Q: What does HSE06 on r2SCAN geometries give for a Ga atom (with a share of the trapped electrons; neighbours O at 1.90, 1.94 and 2.01 Å; H at 2.07 Å; nearest metal Ga at 2.49 Å; 1.44 Å from the defect) at an O vacancy holding one H (charge -1; as H on metal; the missing O was bonded to 3 Ga; nearest metals Ga at 1.4 Å, Ga at 1.7 Å, Ga at 2.1 Å, Ga at 3.1 Å and Ga at 3.5 Å) in amorphous Ga₂O₃ (remark: such values missed their lab check; a learned potential made the glass; metals trap two of the electrons)?
A: The C_Q (e²qQ/h) of ⁷¹Ga is -28.0 MHz and the electric field gradient asymmetry parameter is 0.45.

Task: estimate the r2SCAN on HSE06 geometries result for Si_B in hexagonal BN (at the measured lattice, charge 0, spin 1/2, about C3v symmetry, nucleus: B with 3 N at 1.45 Å, 3.28 Å from the atom with the most spin, mean of 3 alike).
Answer: ¹¹B quadrupolar coupling constant CQ 3.75 MHz and site spin magnetisation (Voronoi-cell integration) 0.011 electrons

Task: estimate the PBEsol on HSE06 geometries result for the P_Si-Fᵢ complex in 4H-SiC (4H polytype, charge +1, spin 1/2, on the quasi-cubic site of Si, about C1 symmetry, nucleus: Si with 4 C at 1.83 to 1.88 Å, 1.83 Å from the atom with the most spin) (remark: this charge is never the stable one).
Answer: site spin magnetisation (Voronoi-cell integration) 0.019 electrons

Q: What does HSE06 on r2SCAN geometries give for an O atom (neighbours Ga at 1.83 Å (which has 4 O), Zn at 1.93 Å (3 O), Zn at 2.05 Å (4 O); 3.37 Å from the defect) at an O vacancy with one H 2.9 Å away (charge 0; as H on metal; the missing O was bonded to 1 Ga and 3 Zn; the metals nearest to the vacant site are Zn at 1.7 Å, Zn at 1.9 Å, Ga at 3.4 Å, Zn at 3.4 Å and Ga at 3.6 Å) in amorphous Ga-Zn-O with Ga:Zn = 1:2 (remark: a learned potential made the glass; this form is never the stable one in HSE06)?
A: The s-like net spin within the atom's PAW radius is 0.004 electrons and the p-orbital spin population in the atom's PAW sphere is 0.028 electrons.

Q: What does HSE06 give for Cd on Al's site in α-Al2O3 (space group R-3c) (charge 0, spin 1/2, about C1 symmetry, nucleus: O with 3 Al at 1.81 to 1.93 Å and 1 Cd at 2.06 Å, 2.99 Å from the atom with the most spin)?
A: The ¹⁷O principal hyperfine coupling constant (smallest in magnitude) is 5.71 MHz, the ¹⁷O A-tensor eigenvalue of intermediate magnitude is 5.75 MHz, the largest-magnitude principal value of the ¹⁷O hyperfine tensor is -23.0 MHz and the core correction A1c to the ¹⁷O Fermi-contact hyperfine coupling is 7.75 MHz.

Task: estimate the r2SCAN+rVV10 result for the band of the C-H stretch of CH bonded to two C and Ir (2 modes per cell) at the reacting site after the step Pt(MeCp)Me3 → Pt(MeCp)Me2* + Me* on clean Ir(111) surface (cell area 1.0 nm²) (remark: other bonds also changed, which the equation doesn't show; the product may have lower forms).
Answer: average bond length for the stretching mode 1.096 Å and interatomic force constant along the bond axis, from the Cartesian Hessian 29.5 eV/Å²

Task: estimate the LAK ΔSCF on r2SCAN geometries result for an In atom (with a share of the trapped electrons; neighbours O at 2.09, 2.15 and 2.32 Å; nearest metal In at 2.85 Å; 3.81 Å from the defect) at interstitial H (charge -1; as a hydroxyl; nearest metals In at 2.5 Å, In at 2.5 Å, In at 2.6 Å, In at 2.8 Å and In at 3.2 Å) in amorphous In-Ga-O with In:Ga = 3:1 (remark: not checked against measurements; a learned potential made the glass; metals trap two of the electrons, and in HSE06 such forms are almost never as stable as charge +1; includes a lasting rearrangement of the glass; without the cell's charged background, about 0.2 eV higher per unit of positive charge).
Answer: core-electron binding energy shift ΔCEBE of In 3d from the In mean in the defect-free film -0.12 eV

Task: estimate the ωB97M-V/C-PCM//B3LYP-D4 with no outer waters and a literature proton hydration energy result for the acid dissociation [Ag(C₂H₃O₂)(H₂O)₂] ⇌ [Ag(C₂H₃O₂)(OH)]⁻ + H₂O + H⁺ in aqueous solution (ligand, in any protonation state: acetate) (remark: the same calculation in ωB97M-V/SMD missed its lab check).
Answer: −log₁₀ Ka (T = 25 °C) 10.8

Task: estimate the HSE06-D3//r2SCAN+rVV10 result for Hf(NEtMe)4 adsorbed on GaN(0001), with OH on three in four of the top Ga atoms and H2O on the rest (coverage 0.95 × 10¹⁴ cm⁻², molecular state) (remark: not checked against measurements; the slab has an unscreened polarization field; the surface is metastable, as it has a lower form).
Answer: electronic adsorption energy ΔE_ads, exothermic negative -0.88 eV

Q: What does harmonic transition-state theory on rev-vdW-DF2 give for the reaction Al(C2H5)2(EtCp)* → Al(C2H5)2* + (EtCp)* on Al/Ru-terminated RuAl(110) (remark: this method missed its lab check on barriers; an adsorbate's ring lies on the surface, and has nearly left its metal)?
A: The 200 °C forward rate constant, log10(k/s⁻¹) is 12.1, the 300 °C forward rate constant, log10(k/s⁻¹) is 12.4 and the 400 °C forward rate constant, log10(k/s⁻¹) is 12.7.

Task: estimate the r2SCAN+rVV10 result for the band of the symmetric Si-N stretch of N bonded to two C and Si (mixed with the symmetric N-C stretch of CH3 bonded to N; one mode per cell) at the reacting site after the step O-SiMe3* + SiH(NMe2)3 → O-SiH(NMe2)2* + SiMe3(NMe2) (earlier: SiMe3(NMe2) binds at O-H and loses NMe2 as HNMe2) on alpha-cristobalite SiO₂ (101) surface carrying 4.9 × 10¹⁴ single silanols/cm² (cell area 1.6 nm²) (remark: such values missed their lab check in r2SCAN+rVV10; the product may have lower forms).
Answer: wave number (harmonic) 620 cm^-1 and ν̃_harm with H replaced by ²H 559 cm^-1

Q: What does r2SCAN give for an interstitial Mn in OSG (SiCOH) (a quarter of bridging linkages CH₂) (mean of per-cell minimum-energy sites) (remark: not checked against measurements; the glass is a bond-switching model)?
A: The ε(1+/2+) − Ev is 1.99 eV and the ε(0/1+) − Ev is 2.26 eV.

Task: estimate the CCSD(T)//ωB97X-D3(BJ) result for the gas-phase dissociative electron attachment e⁻ + Ru(MeCp)H → Ru(MeCp)⁻ + H (remark: not checked against measurements; some of this molecule's thresholds have a large triples correction; a ground state's spin is unsure).
Answer: 0 K thermochemical limit for the reaction 2.70 eV

Task: estimate the r2SCAN result for an In atom (bonded to 5 O and 1 H; to 5 O without the defect; 2.07 Å from the defect) at an O vacancy holding one H (charge -1; as H on metal; the missing O was bonded to 3 In and 1 Zn; nearest metals In at 1.6 Å, In at 2.0 Å, Zn at 2.1 Å, In at 2.7 Å and In at 3.4 Å) in a-InGaZnO (In:Ga:Zn = 5:1:3) (remark: such values missed their lab check, which had only other elements; a learned potential made the glass; it may ionize in a larger cell; metals trap two of the electrons, and in HSE06 such forms are almost never as stable as charge +1).
Answer: QCC C_Q for In-115 -132 MHz and electric field gradient asymmetry parameter 0.61

Task: estimate the r2SCAN+rVV10 result for a shorted capacitor of polar (Pca21) ZrO2 (001) between Ti-ended TiN(111) electrodes (8 cation planes thick, rock-salt TiN strained to fit the film, abrupt single-domain model, polarization counted from cubic fluorite, with 1/2 F added for each outermost cation at its top interface, polarized away from the top interface, at the interface that the polarization points toward) (remark: not checked against measurements; the film reconstructed here).
Answer: areal density of contacts between oxygen in the film and titanium in the electrode 22.5 per nm², shortest O(film)–Ti(electrode) distance 2.01 Å, average O(film)–Ti(electrode) contact distance 2.15 Å, areal density of contacts between zirconium in the film and titanium in the electrode 23.8 per nm², shortest Zr(film)–Ti(electrode) distance 2.74 Å and average Zr(film)–Ti(electrode) contact distance 3.24 Å

Task: estimate the r2SCAN result for an O atom (bonded to 1 In, 2 Ga and 1 Zn; to 2 Ga and 1 Zn without the defect; 3.25 Å from the defect) at interstitial H (charge +1; as a hydroxyl; nearest metals Ga at 2.4 Å, Zn at 2.5 Å, Ga at 3.1 Å, Ga at 3.2 Å and Ga at 3.3 Å) in a-InGaZnO (In:Ga:Zn = 1:4:1) (remark: not checked against measurements; a learned potential made the glass; includes a lasting rearrangement of the glass; without the cell's charged background, about 0.2 eV higher per unit of positive charge; with the core hole its sign may differ).
Answer: ΔEB(O 1s, initial state) with respect to the pristine-film O average 0.31 eV and initial-state oxygen 1s core-electron binding energy minus that of the same atom without the defect 0.27 eV

Task: estimate the r2SCAN+rVV10 result for Y- and H-doped o-Hf₀.₅Zr₀.₅O₂ (Pca2₁), Y on 6.25% of cation sites and H on 3.12% of anion sites (zero external stress, one Hf₁₅Zr₁₅Y₂O₆₂H₂ SQS supercell, one domain, index 1 for the long axis and 3 for the polar axis, pointing along P relative to fluorite) (remark: not checked against measurements).
Answer: stiffness matrix element C11 377 GPa, stiffness matrix element C22 390 GPa, stiffness matrix element C33 381 GPa, stiffness matrix element C23 128 GPa, stiffness matrix element C13 114 GPa and stiffness matrix element C12 148 GPa

Q: What does PBEsol on HSE06 geometries give for the F_O-Ti_Mg complex in MgO (space group Fm3̄m) (charge 0, spin 3/2, about Cs symmetry, nucleus: Mg with 5 O at 2.03 to 2.13 Å, 2.93 Å from the atom with the most spin, mean of 2 alike)?
A: The ²⁵Mg quadrupolar coupling constant CQ is 4.93 MHz and the site spin magnetisation (Voronoi-cell integration) is 0.083 electrons.

Q: What does ωB97M-V/SMD//B3LYP-D4 give for the third transition state in the aqueous cleavage of the Si-Si bond of Si(OH)3-SiH(SiH3)2 (a cluster model of silicon) by HF2⁻ (3 further explicit waters, etchant at 1 mol/L, associative path; at this point: H transfer)?
A: The partial charge on the central Si from IAO population analysis is 1.99 e and the charge of the departing Si atom in the intrinsic atomic orbital basis is -0.30 e.

Task: estimate the HISS result for Au on Si's site next to interstitial O in diamond cubic Si (space group Fd-3m) (net spin 0 μB at charge +1 and 1 μB at charge 0) (remark: such barriers missed their lab check, and real ones can be far lower).
Answer: electron capture barrier from Marcus theory (initial charge state +1) 1.86 eV and Marcus hole-capture barrier, q = 0 0.12 eV

Q: What does r2SCAN+rVV10 give for the reaction N-H* + Ge(OMe)4 → N-Ge(OMe)3* + MeOH (first ligand exchange) on β-Si3N4(0001) with 6.0 NH2 and 6.0 NH per nm² (1.50 nm² cell) (remark: charges from the smooth valence density)?
A: The effective Bader charge at the TS geometry of the N atom taking part in the reaction is -1.70 e, the effective Bader charge at the TS geometry of the H atom taking part in the reaction is 0.56 e, the effective Bader charge at the TS geometry of the Ge atom taking part in the reaction is 2.37 e and the effective Bader charge at the TS geometry of the O atom taking part in the reaction is -1.21 e.

Task: estimate the TASK on r2SCAN geometries result for GaSb (F-43m) with 6.25% of the Ga atoms replaced by Cd (1.1×10²¹ cm⁻³) (periodic impurity array (q = 0), undoped r2SCAN+rVV10 latt. params., w/o SOC) (remark: not checked against measurements).
Answer: host-core-aligned shift of the valence band maximum (VBM) with doping 0.167 eV, retained spectral weight at the valence band maximum (VBM) 95 %, proportion of the VBM wavefunction residing on Cd 2.8 %, doping-induced conduction band edge shift (aligned at the host cores) 0.140 eV, CBM spectral weight 91 % and proportion of the CBM wavefunction residing on Cd 0.8 %

Task: estimate the HSE06 ΔSCF on r2SCAN+rVV10 geometries result for a surface Al atom (bonded to H and 3 N; 0.1 Å above the adsorbate-free surface's top heavy atom; one of 2 alike) beside reacted Si2H6 (split into H4Si2 (on N) and 2 × H (on Al)) on pristine AlN (101̄0) facet (surface coverage 1.08 nm⁻²) (remark: its lab check passed, but had no case like this; other products may be lower).
Answer: Al 2p3/2 BE shift from the substrate signal 0.36 eV

Task: estimate the r2SCAN result for an O vacancy near the interface of amorphous Y2O3 on amorphous SiO2 (4.3 Å into the amorphous SiO2 from interface 1, at a site bonded to 2 Si) (remark: one site in one model; one charge is only metastable; the same calculation in HSE06 missed its lab check).
Answer: E(+1/0) − EV, with EV of amorphous Y₂O₃ -0.06 eV

Task: estimate the result of a mean-field microkinetic model on optB88-vdW//rev-vdW-DF2 (worse than guessing on published processes) for three-step thermal ALD of Ru on Ru(101̄1) using Ru(EtCp)(DMPD), then O₃, then H₂ (doses: 10 Pa for 2 s then 100 Pa for 10 s then 100 Pa for 10 s, with 5 s purges, dmpd: 2,4-dimethylpentadienyl) (remark: this model missed its lab check; the model has no sink for the precursor's carbon, so any that stays limits growth; saturation is unsure, as dense layers rebuild the surface; self-limited growth).
Answer: net Ru atom uptake per ALD cycle at 200 °C 0.47 atoms/nm², net Ru atom uptake per ALD cycle at 300 °C 0.60 atoms/nm² and net Ru atom uptake per ALD cycle at 400 °C 0.49 atoms/nm²

Q: What does binary-encounter-Bethe (BEB) theory on G0W0 levels//ωB97X-D3(BJ) give for gaseous Zr(NEt2)2 (name: bis(diethylamido)zirconium) (remark: not checked against measurements; a ground state's spin is unsure; spin-contaminated)?
A: The total electron-impact ionization cross section Q_ion(8 eV) is 1.77 Å², the total electron-impact ionization cross section Q_ion(10 eV) is 3.49 Å², the total electron-impact ionization cross section Q_ion(12 eV) is 5.26 Å², the total electron-impact ionization cross section Q_ion(15 eV) is 9.08 Å², the total electron-impact ionization cross section Q_ion(20 eV) is 16.7 Å² and the total electron-impact ionization cross section Q_ion(30 eV) is 27.2 Å².

Q: What does r2SCAN give for SrF₂ (space group Fm3̄m) (cubic fluorite, shear plane (001), shear direction [100], all other σij = 0)?
A: The modulus of rigidity at low strain is 33 GPa.

Q: What does DD-RSH-CAM give for Fe_Al in CuAu-ordered GaAlAs₂ (space group P4̄m2) (ordered alloy) (remark: less sure for a partly filled d or f shell; this method missed its lab check)?
A: The ε(1-/0) − Ev is 0.60 eV and the Ec − ε(1-/0) is 1.41 eV.

Q: What does PBEsol + Kubo-Greenwood give for chemical (antisite) disorder in MoSi₂ (space group I4/mmm) (long-range order 0.50, with 1 for full order and 0 for random, initialized ferromagnetically, frozen ions, averaged over crystal directions) (remark: not checked against measurements; the true value may be far higher, owing to localization; the host has few or slow carriers, so it may be off severalfold; run without spin, though such a defect may be magnetic; the lattice partly rebuilt itself on relaxing; a cell changed shape, which a film might not allow; relaxed without spin)?
A: The spin-resolved residual resistivity for spin aligned with the starting magnetization is 570 μΩ·cm and the spin-down residual resistivity (spin antiparallel to the initial moments) is 570 μΩ·cm.

Task: estimate the RPBE//rev-vdW-DF2 result for CO-precovered Rh(111) (7.6 CO per nm²) with adsorbed Rh(CH₂CHCH₂)₃ (surface cell area 1.57 nm²) (remark: the same calculation in rev-vdW-DF2 missed its lab check on clean surfaces; an adsorbed state may be short-lived).
Answer: adsorbate binding energy (negative = attractive) 0.11 eV

Task: estimate the PBEsol ΔSCF on r2SCAN+rVV10 geometries result for a surface O atom (bonded to 3 Zn, and to Si of the adsorbate; 0.1 Å above the adsorbate-free surface's top heavy atom) beside the adsorbed product of the step SiH(NMe2)3 → SiH(NMe2)2* + NMe2* on adsorbate-free wurtzite-type ZnO(101̄0) (surface coverage 0.75 nm⁻²) (remark: its lab check passed, but had no case like this; the product may have lower forms).
Answer: O 1s BE (vs. E_vac of the adsorbate-free surface, one-point calibration to experiment) 536.85 eV and O 1s BE shift from the substrate signal 1.23 eV

Q: What does G0W0@ωB97X-D3(BJ)//ωB97X-D3(BJ) give for gaseous Si(nPr)Cl3 (name: trichloro(propyl)silane)?
A: The binding energy of occupied level 1 counted down from the HOMO, degenerate levels counted once is 11.3 eV, the binding energy of occupied level 2 counted down from the HOMO, degenerate levels counted once is 11.7 eV, the binding energy of occupied level 3 counted down from the HOMO, degenerate levels counted once is 12.1 eV, the binding energy of occupied level 4 counted down from the HOMO, degenerate levels counted once is 12.5 eV, the binding energy of occupied level 5 counted down from the HOMO, degenerate levels counted once is 12.6 eV and the binding energy of occupied level 6 counted down from the HOMO, degenerate levels counted once is 12.9 eV.